First-principles data

With r2SCAN meta-GGA, we obtain for ordered Ba0.25Sr0.25Ca0.5 [Cm, #8] a states at Fermi level of 0.60 per eV per atom and an unenhanced Sommerfeld coefficient of 1.41 mJ/(mol K²).